Relaxed structures from a DFT study of these cases:
- an N dangling bond (backed by two Si) with Se in place of the N near the interface of Si3N4 on the polar faces of GaN
- an N dangling bond (backed by two Si) near the interface of Si3N4 on the polar faces of GaN

They can include metastable forms and reference structures, such as a clean host or a free molecule. Learned potentials proposed many of the starting structures, and made any amorphous part.

A periodic cell (Ga75H20N145SeSi50, charge -2), relaxed in r2SCAN:
291
Lattice="11.4786 0 0 -0.4415 11.4701 0 -0.2932 -0.2245 23.9293" pbc="T T T"
H 7.233 10.272 0.015
N 10.169 1.204 0.425
N 9.163 4.375 0.694
N -0.014 6.553 0.682
N 1.686 0.407 0.836
N 6.983 1.947 0.781
N 3.836 2.705 0.835
N 0.752 3.541 0.845
N 6.124 4.966 0.766
N 10.544 9.6 0.808
N 4.301 11.068 0.766
N 3.042 5.759 0.876
N 8.295 7.339 0.937
N 5.254 8.063 0.9
N 2.169 8.844 0.951
N 7.413 10.382 1.002
Ga 8.729 2.462 1.263
Ga 9.235 10.95 1.316
Ga 0.399 1.648 1.365
Ga 5.69 3.152 1.418
Ga 4.738 6.247 1.429
Ga 1.778 7.005 1.43
Ga 10.114 7.824 1.415
Ga 0.833 10.171 1.433
Ga 6.529 0.258 1.451
Ga 3.371 0.884 1.455
Ga 2.574 4.067 1.481
Ga 10.92 4.805 1.486
Ga 7.837 5.543 1.478
Ga 3.929 9.333 1.532
Ga 6.989 8.598 1.568
N 0.353 1.723 3.34
N 8.787 2.489 3.274
N 9.215 10.922 3.296
N 6.529 0.185 3.4
N 3.472 0.935 3.404
N 5.649 3.247 3.371
N 2.563 3.986 3.419
N 10.956 4.801 3.387
N 7.869 5.537 3.392
N 4.808 6.303 3.394
N 1.687 7.069 3.395
N 10.097 7.834 3.354
N 3.915 9.357 3.442
N 0.807 10.114 3.395
N 6.996 8.6 3.468
Ga 1.68 0.441 4.008
Ga 10.085 1.222 3.996
Ga 7.009 1.982 3.974
Ga 3.898 2.719 4.038
Ga 0.799 3.484 4.025
Ga 9.194 4.245 4.012
Ga 6.097 5.015 4.033
Ga 3.022 5.787 4.012
Ga -0.061 6.58 4.046
Ga 8.34 7.323 4.041
Ga 2.12 8.851 4.044
Ga 10.521 9.64 4.005
Ga 7.454 10.417 4.016
Ga 5.228 8.069 4.077
Ga 4.344 11.151 4.072
N 7.004 1.979 5.942
N 1.69 0.452 5.975
N 10.092 1.215 5.961
N 3.902 2.734 5.987
N 0.811 3.498 5.975
N 9.21 4.264 5.958
N 6.112 5.023 5.973
N 3.023 5.792 5.969
N -0.068 6.57 5.986
N 8.338 7.334 5.976
N 5.226 8.085 6.007
N 2.131 8.866 5.988
N 10.527 9.64 5.958
N 7.452 10.405 5.967
N 4.342 11.155 6.013
Ga 6.56 0.202 6.611
Ga 3.445 0.96 6.637
Ga 0.376 1.721 6.639
Ga 8.761 2.48 6.599
Ga 5.672 3.235 6.605
Ga 2.577 4.011 6.619
Ga 10.978 4.776 6.608
Ga 7.881 5.544 6.581
Ga 4.784 6.291 6.615
Ga 1.711 7.077 6.608
Ga 10.1 7.869 6.615
Ga 7.003 8.619 6.59
Ga 3.894 9.365 6.623
Ga 0.809 10.146 6.636
Ga 9.213 10.907 6.621
N 7.878 5.564 8.517
N 1.72 7.086 8.549
N 6.998 8.626 8.532
N 6.548 0.194 8.573
N 3.446 0.968 8.595
N 0.388 1.726 8.613
N 8.758 2.494 8.553
N 5.666 3.237 8.558
N 2.579 4.015 8.578
N 10.994 4.788 8.561
N 4.788 6.289 8.56
N 10.109 7.902 8.562
N 3.894 9.357 8.564
N 0.822 10.152 8.609
N 9.215 10.91 8.581
Ga 9.205 4.298 9.133
Ga -0.053 6.601 9.143
Ga 8.336 7.354 9.126
Ga 5.237 8.084 9.146
Ga 10.088 1.226 9.206
Ga 6.993 1.977 9.198
Ga 3.901 2.75 9.23
Ga 6.128 5.018 9.164
Ga 3.015 5.798 9.205
Ga 2.136 8.859 9.228
Ga 7.448 10.397 9.192
Ga 4.321 11.142 9.18
Ga 1.706 0.447 9.3
Ga 0.833 3.51 9.253
Ga 10.549 9.68 9.289
N 8.35 7.379 11.043
N 10.068 1.247 11.148
N 9.2 4.344 11.059
N 6.146 4.994 11.114
N -0.053 6.638 11.065
N 5.253 8.052 11.084
N 4.28 11.099 11.124
N 6.997 1.962 11.17
N 3.908 2.762 11.194
N 3.011 5.802 11.153
N 2.155 8.834 11.186
N 7.442 10.395 11.159
N 1.729 0.443 11.308
N 0.833 3.53 11.255
N 10.566 9.748 11.324
Ga 10.964 4.87 11.645
Ga 6.49 0.15 11.71
Ga 8.776 2.567 11.698
Ga 7.875 5.627 11.71
Ga 4.801 6.258 11.701
Ga 10.098 7.908 11.721
Ga 7.006 8.594 11.699
Ga 3.938 9.287 11.749
Ga 5.684 3.233 11.787
Ga 1.683 7.054 11.809
Ga 3.51 0.974 11.855
Ga 0.347 1.72 11.869
Ga 2.606 4.055 11.925
Ga 9.139 11 11.874
Ga 0.934 10.107 12.008
H 0.167 1.568 13.409
N 6.1 -0.064 13.534
H 4.001 1.217 13.525
N 8.937 2.964 13.552
N 10.795 5.204 13.581
N 8.082 5.78 13.632
N 5.008 6.115 13.601
N 10.002 7.822 13.623
N 6.991 8.283 13.591
N 1.411 7.132 13.739
N 4.071 8.683 13.745
N 5.595 3.176 13.849
N 2.962 4.272 13.799
N 9.014 0.016 13.945
H -0.011 4.542 13.996
N 1.593 9.821 13.954
H 6.564 3.4 14.096
Si 9.15 4.579 14.076
Si 8.405 7.419 14.134
H 4.279 9.626 14.112
Si -0.212 6.839 14.241
Si 5.505 7.615 14.186
Si 4.574 4.651 14.341
H 0.436 2.68 14.437
Si 5.487 1.293 14.486
Si 2.398 8.342 14.468
H 9.316 10.988 14.483
Si 6.95 11.191 14.61
Si 8.797 1.724 14.703
N 7.204 1.381 15.238
N 0.554 3.404 15.156
Si 0.899 10.618 15.22
Si 2.186 3.894 15.257
N 1.521 0.826 15.474
N 10.677 10.652 15.646
N 9.203 4.341 15.749
N 3.376 2.728 15.843
N 8.474 7.844 15.843
N 4.637 0.431 15.905
N 10.075 1.848 15.894
N 5.712 7.638 15.9
N 6.611 10.175 15.916
N -0.382 6.775 15.988
N 4.725 4.827 16.079
Si -0.114 0.819 16.238
Si 10.607 3.461 16.167
N 2.822 8.057 16.158
Si 3.014 1.169 16.279
H 9.053 5.139 16.35
N 1.974 5.249 16.383
Si 7.052 8.589 16.426
Si 9.817 7.581 16.865
Si 4.395 7.924 16.889
N 1.303 10.066 16.86
Si 5.295 10.875 16.89
H 6.418 2.037 17.008
Si 4.555 3.33 16.96
Si 0.51 5.738 17.105
Si 3.468 5.378 17.192
Si -0.351 10.218 17.275
Si 2.561 9.232 17.519
N 4.294 9.581 17.495
N 11.087 4.214 17.604
N 5.719 2.355 17.689
N 2.574 1.361 17.925
H 6.851 6.045 17.851
N 10.306 8.915 17.882
N -0.149 0.341 17.95
N 6.878 0.127 18.144
N 9.434 6.45 18.089
N 4.067 6.695 18.092
N 7.109 8.765 18.14
N 3.523 3.99 18.187
H 2.01 0.631 18.334
N 0.637 6.768 18.514
H 8.78 2.161 18.649
Si 7.972 5.997 18.803
Si 2.686 2.735 18.941
Si 7.385 10.367 18.854
Si 5.941 1.281 19.121
N 9.68 2.216 19.119
Si 10.101 3.897 19.058
N 2.206 8.898 19.225
Si 10.393 0.679 19.395
N 8.394 4.433 19.35
Si 10.62 6.541 19.351
N 8.984 10.673 19.459
Si 10.115 9.291 19.577
Si 1.767 7.298 19.693
Si 6.541 8.129 19.712
Si 4.335 6.262 19.812
N 5.013 -0.043 19.92
N 1.316 3.052 19.976
N 3.83 2.292 20.116
N 10.974 5.02 20.062
N 5.464 4.894 20.154
N 2.594 5.849 20.198
N 7.565 6.886 20.244
N 6.424 2.473 20.345
N 10.007 7.779 20.346
N 4.938 7.907 20.258
N 6.663 9.761 20.3
N -0.006 10.018 20.279
Si 7.141 4.03 20.435
N 2.164 0.328 20.522
Si 1.719 10.059 20.518
Si 1.139 4.678 20.637
Si 4.916 3.357 20.746
Si 3.801 0.72 20.798
Si 4.822 9.766 20.774
H -0.368 10.739 20.915
N 11.005 0.942 21.119
Si 1.145 1.603 21.053
Si 8.754 7.39 21.474
N 3.195 9.933 21.592
Si 7.288 10.105 21.906
Se 1.077 7.803 22
N 8.375 0.292 22.118
N 7.36 4.28 22.173
N 0.734 4.837 22.345
N 8.244 8.765 22.297
N 4.521 3.638 22.398
N 9.517 6.009 22.402
N 5.558 10.155 22.386
H 7.577 0.831 22.475
N 4.107 0.944 22.473
Si 9.825 1.238 22.499
N 1.685 2.309 22.537
N 10.117 3.023 22.517
H 5.51 6.107 22.559
Si -0.262 6.18 22.848
Si 8.95 4.359 22.859
Si 4.074 10.825 22.948
Si 3.437 2.402 23.047
Si 5.788 4.711 22.953
Si 0.375 3.337 23.056
H 10.22 9.348 23.714
H 4.988 7.897 23.809
H 7.966 7.254 23.855
H 1.939 8.62 23.86

A periodic cell (Ga75H20N145SeSi50, charge +1, net moment 1 μB), relaxed in r2SCAN:
291
Lattice="11.4786 0 0 -0.4415 11.4701 0 -0.2932 -0.2245 23.9293" pbc="T T T"
H 7.235 10.247 0.025
N 10.164 1.193 0.453
N 9.161 4.341 0.726
N 1.682 0.381 0.848
N 6.981 1.926 0.798
N 3.845 2.684 0.849
N 6.122 4.948 0.787
N -0.043 6.499 0.774
N 4.295 11.047 0.762
N 0.757 3.517 0.87
N 3.035 5.743 0.89
N 5.254 8.044 0.913
N 10.53 9.579 0.854
N 8.292 7.314 0.964
N 2.164 8.807 0.954
N 7.411 10.363 1.012
Ga 8.723 2.441 1.276
Ga 9.228 10.928 1.331
Ga 0.405 1.628 1.379
Ga 5.691 3.132 1.435
Ga 4.732 6.231 1.44
Ga 0.828 10.144 1.44
Ga 6.522 0.233 1.452
Ga 3.367 0.862 1.458
Ga 2.578 4.046 1.495
Ga 10.915 4.759 1.531
Ga 7.835 5.519 1.5
Ga 1.766 6.976 1.463
Ga 10.103 7.804 1.457
Ga 3.922 9.311 1.533
Ga 6.987 8.578 1.58
N 8.783 2.468 3.288
N 9.207 10.908 3.312
N 6.521 0.165 3.403
N 3.467 0.917 3.408
N 0.349 1.705 3.354
N 5.647 3.23 3.385
N 2.56 3.969 3.432
N 10.948 4.772 3.425
N 7.864 5.516 3.412
N 4.802 6.287 3.404
N 1.68 7.05 3.42
N 10.086 7.816 3.389
N 3.906 9.339 3.444
N 0.802 10.096 3.405
N 6.99 8.582 3.481
Ga 1.677 0.422 4.01
Ga 10.082 1.204 4.008
Ga 7.001 1.961 3.976
Ga 3.894 2.701 4.043
Ga 0.8 3.462 4.04
Ga 9.185 4.224 4.03
Ga 6.088 5 4.042
Ga 3.018 5.769 4.023
Ga 10.517 9.626 4.014
Ga 7.444 10.4 4.019
Ga -0.07 6.56 4.064
Ga 8.329 7.304 4.057
Ga 5.219 8.055 4.08
Ga 2.114 8.836 4.052
Ga 4.337 11.133 4.074
N 6.995 1.965 5.942
N 1.679 0.44 5.977
N 10.082 1.205 5.97
N 3.893 2.722 5.99
N 0.802 3.485 5.985
N 9.196 4.251 5.969
N 6.101 5.011 5.978
N 3.013 5.78 5.976
N -0.081 6.559 6
N 8.325 7.323 5.988
N 5.215 8.074 6.009
N 2.119 8.856 5.994
N 10.515 9.631 5.964
N 7.441 10.396 5.969
N 4.333 11.143 6.013
Ga 6.548 0.19 6.611
Ga 3.436 0.948 6.633
Ga 0.368 1.708 6.641
Ga 8.749 2.468 6.603
Ga 5.663 3.223 6.603
Ga 2.569 3.999 6.62
Ga 10.967 4.763 6.611
Ga 7.867 5.533 6.586
Ga 4.774 6.28 6.617
Ga 1.702 7.065 6.609
Ga 10.088 7.861 6.618
Ga 6.989 8.61 6.591
Ga 3.885 9.354 6.622
Ga 0.798 10.136 6.634
Ga 9.201 10.896 6.623
N 7.864 5.558 8.518
N 1.706 7.079 8.546
N 6.983 8.622 8.53
N 6.536 0.187 8.57
N 3.435 0.96 8.584
N 0.377 1.718 8.609
N 8.745 2.486 8.551
N 5.657 3.229 8.553
N 2.568 4.008 8.574
N 10.98 4.779 8.559
N 4.778 6.281 8.559
N 10.094 7.898 8.563
N 3.884 9.35 8.559
N 0.806 10.145 8.602
N 9.199 10.904 8.578
Ga 9.19 4.292 9.13
Ga -0.067 6.595 9.136
Ga 8.318 7.349 9.124
Ga 5.224 8.075 9.143
Ga 10.074 1.221 9.2
Ga 6.98 1.972 9.194
Ga 3.89 2.741 9.22
Ga 0.822 3.504 9.245
Ga 6.114 5.009 9.165
Ga 3.003 5.793 9.199
Ga 2.124 8.853 9.215
Ga 7.431 10.39 9.191
Ga 4.306 11.136 9.174
Ga 1.698 0.441 9.287
Ga 10.533 9.676 9.278
N 8.325 7.382 11.039
N 10.052 1.249 11.136
N 9.182 4.344 11.051
N 6.125 4.989 11.115
N 2.995 5.806 11.143
N -0.075 6.641 11.054
N 5.236 8.048 11.079
N 4.264 11.099 11.11
N 6.98 1.963 11.163
N 3.89 2.758 11.174
N 0.817 3.53 11.242
N 2.136 8.838 11.167
N 7.419 10.395 11.159
N 1.712 0.443 11.272
N 10.542 9.751 11.305
Ga 10.946 4.87 11.633
Ga 6.466 0.156 11.702
Ga 8.761 2.569 11.69
Ga 7.857 5.627 11.705
Ga 4.783 6.258 11.702
Ga 10.073 7.909 11.709
Ga 6.983 8.593 11.704
Ga 3.922 9.289 11.728
Ga 5.659 3.226 11.775
Ga 1.664 7.058 11.789
Ga 3.488 0.97 11.858
Ga 0.336 1.718 11.851
Ga 2.595 4.054 11.901
Ga 9.117 11.006 11.857
Ga 0.913 10.115 11.971
H 0.173 1.53 13.388
N 6.086 -0.017 13.532
H 3.829 1.156 13.452
N 8.927 2.968 13.541
N 10.773 5.217 13.559
N 8.058 5.785 13.624
N 4.99 6.117 13.606
N 9.97 7.844 13.608
N 6.964 8.293 13.605
N 1.384 7.163 13.712
N 4.05 8.701 13.727
N 2.952 4.268 13.773
N 9.018 0.013 13.906
N 5.574 3.158 13.871
N 1.554 9.867 13.904
H -0.032 4.56 13.983
H 6.548 3.4 14.089
Si 9.132 4.587 14.064
Si 8.383 7.421 14.134
H 4.265 9.645 14.089
Si -0.24 6.856 14.207
Si 5.477 7.62 14.191
H 0.39 2.69 14.41
Si 4.548 4.66 14.351
Si 2.359 8.389 14.42
Si 5.567 1.333 14.533
H 9.317 10.991 14.46
Si 6.957 11.18 14.581
Si 8.809 1.724 14.687
N 0.519 3.415 15.124
Si 2.158 3.886 15.214
Si 0.872 10.682 15.168
N 7.231 1.373 15.251
N 1.507 0.884 15.452
N 10.657 10.693 15.627
N 9.179 4.351 15.738
N 3.376 2.774 15.845
N 4.654 0.494 15.893
N 10.056 1.857 15.897
N -0.416 6.774 15.945
N 5.676 7.639 15.928
N 8.456 7.829 15.856
N 6.62 10.179 15.9
N 4.705 4.881 16.106
N 2.778 8.143 16.117
Si -0.119 0.852 16.243
Si 10.578 3.47 16.155
Si 3.005 1.214 16.267
H 9.016 5.152 16.329
N 1.947 5.254 16.307
Si 7.041 8.592 16.432
Si 4.329 7.997 16.839
N 1.291 10.153 16.805
Si 9.822 7.587 16.859
Si 5.331 10.926 16.868
H 6.438 2.11 17.033
Si 4.546 3.369 16.981
Si 0.478 5.716 17.022
Si 3.398 5.378 17.161
Si -0.358 10.244 17.245
N 4.299 9.644 17.444
Si 2.567 9.372 17.45
N 11.085 4.212 17.587
N 5.718 2.396 17.704
N 2.555 1.405 17.914
H 6.93 6.065 17.882
N 10.348 8.918 17.88
N -0.151 0.354 17.953
N 6.897 0.152 18.142
N 9.517 6.483 18.13
N 3.759 6.784 18.14
N 7.125 8.787 18.14
N 3.498 4.037 18.202
H 1.972 0.682 18.31
N 0.737 6.731 18.403
H 8.844 2.193 18.647
Si 8.056 6.01 18.835
Si 7.405 10.388 18.856
Si 2.689 2.76 18.957
Si 5.943 1.297 19.122
Si 10.16 3.917 19.081
Si 2.196 7.204 19.117
N 2.242 8.932 19.128
N 9.723 2.238 19.158
Si 10.762 6.57 19.341
Si 10.414 0.693 19.416
N 8.451 4.448 19.389
N 9.016 10.673 19.47
Si 10.164 9.311 19.572
Si 6.595 8.14 19.71
N 5.034 -0.052 19.921
N 1.369 3.097 20.038
Si 4.382 6.238 19.968
N 3.897 2.29 20.067
N -0.426 5.058 20.063
N 5.495 4.895 20.172
N 4.991 7.88 20.242
N 2.606 5.966 20.291
N 7.647 6.924 20.25
N 6.686 9.771 20.304
N 0.059 10.005 20.29
N 6.465 2.469 20.353
N 10.12 7.781 20.393
N 2.196 0.338 20.503
Si 7.201 4.01 20.459
Si 1.788 10.054 20.451
Si 1.183 4.752 20.701
Si 3.826 0.735 20.782
Si 4.958 3.343 20.758
Si 4.852 9.776 20.775
H -0.29 10.739 20.923
N 11.036 0.931 21.143
Si 1.175 1.608 21.073
Si 8.8 7.385 21.51
N 3.204 9.88 21.574
Si 7.313 10.104 21.916
N 8.395 0.29 22.128
Se 0.578 8.014 22.117
N 7.367 4.258 22.198
N 8.279 8.77 22.303
N 4.532 3.623 22.401
N 0.753 4.871 22.406
N 9.505 5.98 22.442
N 5.57 10.143 22.388
H 7.592 0.832 22.471
N 4.115 0.929 22.463
Si 9.839 1.236 22.516
N 10.139 3.018 22.537
N 1.703 2.306 22.564
H 5.52 6.089 22.581
Si 8.953 4.335 22.891
Si -0.298 6.161 22.945
Si 4.077 10.806 22.942
Si 5.798 4.69 22.977
Si 3.45 2.384 23.061
Si 0.397 3.343 23.079
H 4.993 7.877 23.823
H 10.223 9.306 23.761
H 7.973 7.216 23.88
H 1.916 8.596 23.861

A periodic cell (Ga75H20N145SeSi50, charge +2), relaxed in r2SCAN:
291
Lattice="11.4786 0 0 -0.4415 11.4701 0 -0.2932 -0.2245 23.9293" pbc="T T T"
H 7.216 10.247 0.026
N 10.161 1.187 0.456
N 9.149 4.328 0.736
N -0.055 6.508 0.746
N 1.675 0.381 0.828
N 6.974 1.916 0.792
N 3.843 2.68 0.848
N 6.113 4.939 0.786
N 10.514 9.576 0.846
N 4.282 11.04 0.758
N 0.752 3.515 0.872
N 3.03 5.736 0.868
N 5.24 8.037 0.905
N 2.134 8.794 0.864
N 8.276 7.306 0.97
N 7.4 10.356 1.013
Ga 8.71 2.428 1.295
Ga 9.215 10.925 1.343
Ga 0.4 1.622 1.386
Ga 5.688 3.123 1.444
Ga 4.723 6.224 1.442
Ga 1.764 6.968 1.442
Ga 0.817 10.143 1.42
Ga 6.513 0.227 1.46
Ga 3.356 0.859 1.459
Ga 2.578 4.043 1.499
Ga 10.907 4.752 1.534
Ga 7.822 5.511 1.511
Ga 10.084 7.807 1.463
Ga 3.896 9.299 1.512
Ga 6.968 8.575 1.587
N 8.776 2.463 3.293
N 9.199 10.905 3.314
N 6.513 0.161 3.405
N 3.458 0.914 3.403
N 0.343 1.701 3.352
N 5.642 3.225 3.387
N 2.555 3.967 3.429
N 10.942 4.772 3.421
N 7.856 5.512 3.416
N 4.793 6.283 3.399
N 1.673 7.051 3.394
N 10.078 7.813 3.386
N 3.889 9.333 3.422
N 0.797 10.09 3.383
N 6.98 8.579 3.482
Ga 1.67 0.416 4.011
Ga 10.077 1.201 4.015
Ga 6.993 1.956 3.987
Ga 3.888 2.697 4.046
Ga 0.795 3.46 4.042
Ga 9.178 4.221 4.035
Ga 6.079 4.997 4.047
Ga 3.01 5.769 4.022
Ga 2.104 8.833 4.048
Ga 10.512 9.624 4.013
Ga 7.436 10.396 4.025
Ga -0.074 6.56 4.062
Ga 8.319 7.302 4.062
Ga 5.207 8.052 4.077
Ga 4.326 11.126 4.069
N 6.991 1.963 5.946
N 1.675 0.436 5.973
N 10.079 1.203 5.971
N 3.888 2.72 5.989
N 0.798 3.484 5.983
N 9.192 4.25 5.97
N 6.096 5.011 5.98
N 3.006 5.781 5.971
N -0.084 6.559 5.995
N 8.321 7.322 5.988
N 5.208 8.074 6.003
N 2.114 8.855 5.987
N 10.513 9.63 5.96
N 7.437 10.394 5.97
N 4.327 11.139 6.006
Ga 6.542 0.187 6.612
Ga 3.432 0.945 6.632
Ga 0.366 1.706 6.643
Ga 8.746 2.466 6.608
Ga 5.658 3.222 6.607
Ga 2.565 3.999 6.62
Ga 10.964 4.763 6.613
Ga 7.862 5.532 6.589
Ga 4.769 6.281 6.617
Ga 1.697 7.065 6.611
Ga 10.084 7.859 6.619
Ga 6.983 8.608 6.592
Ga 3.879 9.352 6.623
Ga 0.795 10.134 6.636
Ga 9.197 10.894 6.624
N 7.863 5.559 8.52
N 1.704 7.08 8.546
N 6.982 8.621 8.53
N 6.534 0.187 8.57
N 3.433 0.96 8.583
N 0.377 1.718 8.609
N 8.744 2.487 8.553
N 5.655 3.229 8.555
N 2.567 4.009 8.573
N 10.979 4.781 8.56
N 4.776 6.282 8.559
N 10.093 7.898 8.563
N 3.882 9.35 8.559
N 0.806 10.146 8.603
N 9.199 10.904 8.579
Ga 9.189 4.293 9.133
Ga -0.069 6.596 9.139
Ga 8.318 7.35 9.127
Ga 5.223 8.076 9.145
Ga 10.074 1.221 9.2
Ga 6.98 1.971 9.195
Ga 3.888 2.742 9.218
Ga 0.821 3.506 9.245
Ga 6.113 5.011 9.164
Ga 3.002 5.794 9.199
Ga 2.123 8.853 9.217
Ga 7.431 10.389 9.19
Ga 4.305 11.136 9.172
Ga 1.697 0.442 9.288
Ga 10.532 9.676 9.278
N 8.328 7.384 11.043
N 10.055 1.252 11.137
N 9.183 4.346 11.056
N 6.127 4.993 11.115
N 2.996 5.808 11.143
N -0.074 6.644 11.059
N 5.24 8.052 11.083
N 4.265 11.101 11.11
N 6.982 1.964 11.165
N 3.891 2.76 11.175
N 0.817 3.533 11.242
N 2.138 8.839 11.171
N 7.423 10.395 11.158
N 1.716 0.447 11.28
N 10.544 9.753 11.307
Ga 10.947 4.872 11.633
Ga 6.47 0.155 11.697
Ga 8.763 2.57 11.691
Ga 7.857 5.629 11.706
Ga 4.785 6.261 11.7
Ga 10.075 7.912 11.712
Ga 6.988 8.595 11.707
Ga 3.925 9.291 11.727
Ga 3.494 0.974 11.85
Ga 5.662 3.229 11.771
Ga 1.666 7.059 11.791
Ga 0.337 1.723 11.853
Ga 2.596 4.057 11.897
Ga 9.12 11.009 11.851
Ga 0.914 10.117 11.969
H 0.171 1.543 13.392
N 6.086 -0.032 13.527
H 3.879 1.173 13.458
N 8.932 2.969 13.545
N 10.776 5.22 13.566
N 8.062 5.788 13.629
N 4.993 6.121 13.605
N 9.975 7.849 13.617
N 6.973 8.297 13.615
N 1.389 7.162 13.72
N 4.056 8.702 13.733
N 2.954 4.268 13.772
N 9.018 0.017 13.908
N 5.576 3.162 13.865
N 1.558 9.866 13.91
H -0.027 4.564 13.982
H 6.55 3.399 14.088
Si 9.134 4.588 14.063
Si 8.39 7.421 14.138
H 4.272 9.649 14.086
Si -0.236 6.859 14.209
Si 5.483 7.621 14.19
Si 4.554 4.66 14.342
H 0.387 2.696 14.416
Si 2.366 8.389 14.419
Si 5.548 1.326 14.509
H 9.315 10.991 14.456
Si 6.957 11.182 14.576
Si 8.803 1.725 14.688
N 0.521 3.414 15.138
N 7.221 1.373 15.242
Si 2.163 3.884 15.211
Si 0.872 10.68 15.17
N 1.504 0.882 15.454
N 10.657 10.688 15.643
N 9.179 4.356 15.742
N 3.378 2.774 15.846
N 4.65 0.488 15.89
N 10.05 1.86 15.909
N 5.689 7.637 15.933
N 8.469 7.825 15.873
N 6.628 10.183 15.901
N -0.41 6.779 15.96
N 4.714 4.882 16.101
N 2.785 8.142 16.124
Si -0.121 0.857 16.241
Si 10.576 3.474 16.159
Si 3.007 1.212 16.261
H 9.01 5.168 16.314
N 1.958 5.255 16.307
Si 7.049 8.599 16.428
Si 4.342 8.001 16.836
N 1.298 10.156 16.813
Si 9.837 7.598 16.872
Si 5.335 10.93 16.859
H 6.439 2.103 17.02
Si 4.555 3.369 16.972
Si 0.494 5.717 17.017
Si 3.413 5.379 17.153
Si -0.345 10.254 17.255
Si 2.58 9.375 17.443
N 4.311 9.645 17.448
N 11.081 4.227 17.594
N 5.724 2.394 17.696
N 2.555 1.406 17.91
H 6.961 6.083 17.894
N 10.368 8.923 17.915
N -0.148 0.36 17.964
N 6.899 0.157 18.142
N 3.776 6.783 18.144
N 7.14 8.799 18.14
N 3.512 4.044 18.201
N 9.545 6.538 18.198
H 1.962 0.69 18.302
N 0.769 6.728 18.408
H 8.859 2.199 18.622
Si 2.704 2.762 18.944
Si 8.08 6.014 18.852
Si 7.405 10.4 18.856
Si 5.937 1.299 19.114
Si 10.171 3.917 19.086
Si 2.234 7.207 19.111
N 2.255 8.935 19.129
N 9.722 2.245 19.163
Si 10.821 6.543 19.345
Si 10.42 0.711 19.421
N 8.468 4.457 19.406
N 9.022 10.682 19.486
Si 10.185 9.364 19.574
Si 6.613 8.161 19.702
N 5.032 -0.067 19.924
N 3.928 2.288 20.039
N 1.396 3.1 20.043
Si 4.405 6.235 19.968
N -0.404 5.047 20.079
N 5.519 4.898 20.169
N 7.71 6.974 20.243
N 5.018 7.874 20.244
N 6.476 2.46 20.348
N 2.621 5.982 20.311
N 6.697 9.781 20.309
N 0.082 10.023 20.306
Si 1.825 10.075 20.436
N 2.212 0.35 20.497
Si 7.213 3.991 20.462
N 10.279 7.778 20.539
Si 1.214 4.747 20.71
Si 3.842 0.751 20.776
Si 4.971 3.346 20.753
Si 4.853 9.77 20.778
H -0.259 10.785 20.919
N 11.048 0.932 21.143
Si 1.186 1.614 21.074
Si 8.759 7.359 21.568
N 3.192 9.849 21.587
Se 0.238 8.011 21.89
Si 7.308 10.112 21.924
N 8.398 0.288 22.134
N 7.351 4.23 22.201
N 8.29 8.775 22.312
N 4.521 3.623 22.389
N 0.754 4.876 22.413
N 9.454 5.941 22.446
N 5.566 10.137 22.389
H 7.6 0.829 22.491
N 4.119 0.927 22.457
Si 9.842 1.229 22.533
N 10.137 3.012 22.538
N 1.705 2.31 22.564
H 5.527 6.081 22.578
Si 8.924 4.292 22.909
Si -0.361 6.101 22.943
Si 4.072 10.804 22.945
Si 5.788 4.679 22.982
Si 3.452 2.381 23.064
Si 0.399 3.338 23.088
H 4.987 7.864 23.815
H 1.944 8.614 23.778
H 10.172 9.311 23.755
H 7.945 7.201 23.889
